Computed values

crystal, space group, case, method, remark, result
Nb1 O2, Pa-3, on the lattice of RuO2, DFT-LDA, -, density of states within about 0.4 eV of the Fermi level 0.586 states/eV per atom
RuCo2NiSi8, C2/m, at 6 GPa, DFT (PBEsol), -, density of states within about 0.4 eV of the Fermi level 0.337 states/eV per atom
Au2 Ba3, R-3, +1% biaxial strain in the (0001) plane, r²SCAN+SOC, -, density of states within about 0.4 eV of the Fermi level 0.826 states/eV per atom
As3 Nb5 P3 Ta1, Cm, +1.2% shear strain between [010] and [001], DFT (PBE), -, density of states within about 0.4 eV of the Fermi level 0.282 states/eV per atom
Re1 S4 Te4 W3, Pm, -, DFT-LDA, -, density of states within about 0.4 eV of the Fermi level 0.362 states/eV per atom
HfTi4Se10, P-3m1, -1.6% biaxial strain in the (0001) plane, DFT (PBE), "doubtful: the average over energy may be far from the value at the Fermi level itself, and can even change the other way", density of states within about 0.4 eV of the Fermi level 0.299 states/eV per atom
Bi2Te, P-3m1, -0.75% biaxial strain in the (0001) plane, PBE+D3, doubtful, density of states within about 0.4 eV of the Fermi level 0.527 states/eV per atom
O8 Ti1 V2 W1, C2/m, -, LAK, -, density of states within about 0.4 eV of the Fermi level 0.356 states/eV per atom; spin polarisation near the Fermi level 91.35 %; largest spin moment on one atom 1.608 μB
Mo2 Re1 S8 W1, Pmm2, "+2.4% uniaxial strain along [010], other dimensions held", rev-vdW-DF2, -, "density of states within about 0.4 eV of the Fermi level 0.236 states/eV per atom; energy relative to the unstrained cell 1.127 meV/atom; uniaxial stress, positive in tension 0.976 GPa"
C1 Li4 O1 Te6, P-62m, -, r2SCAN meta-GGA, doubtful, density of states within about 0.4 eV of the Fermi level 0.360 states/eV per atom
Ag1 Mn1 Pb1 Pt1, F-43m, -, DFT (PBEsol), -, density of states within about 0.4 eV of the Fermi level 0.422 states/eV per atom; spin polarisation near the Fermi level -16.87 %; largest spin moment on one atom 3.936 μB
C5 Ge3 Si5 Sn3, P3m1, +2% uniaxial strain along [1-100], rev-vdW-DF2, -, "density of states within about 0.4 eV of the Fermi level 0.151 states/eV per atom; energy relative to the unstrained cell 2.276 meV/atom; uniaxial stress, positive in tension 2.740 GPa"
LaNi3, R-3m, -0.5% biaxial strain in the (0001) plane, DFT (PBEsol), doubtful, density of states within about 0.4 eV of the Fermi level 0.816 states/eV per atom
Al1 As2 I2 V1, Amm2, "+3% uniaxial strain along [100], other dimensions held", DFT-LDA, -, density of states within about 0.4 eV of the Fermi level 0.622 states/eV per atom; largest spin moment on one atom 2.384 μB
PbSnCl6, Pmma, -, r2SCAN meta-GGA, doubtful, density of states within about 0.4 eV of the Fermi level 0.584 states/eV per atom
Hf1 N3 Zr2, P-3m1, -, LAK, -, density of states within about 0.4 eV of the Fermi level 0.292 states/eV per atom